Computed values

ordered Ta₀.₄Nb₀.₆N [#187], (0001)-plane biaxial strain: -2.4% | GGA-PBEsol | a-axis length: 2.860 angstrom | length of lattice vector c: 14.46 angstrom | D_calc: 11.52 g/cc | mean NN distance: 2.192 angstrom | minimum distance from Ta to its nearest neighbors: 2.190 angstrom | distance from Ta to its farthest first-shell neighbor: 2.198 angstrom
Ti3Hf5C4 [P3m1] | GGA-PBE | ΔHf: -0.63 eV atom⁻¹
CuAu-ordered GaAlAs2 [P-4m2], -1% biaxial strain in the (001) plane | PET-OMat-S (machine-learned potential) | strain energy per atom: 1.570 meV atom⁻¹ | average in-plane stress (tensile positive): -1.073 GPa
Cd₃STe₂ [#119], (100)-plane biaxial strain: +2% | GGA-PBE | volume: 33.0 A^3/atom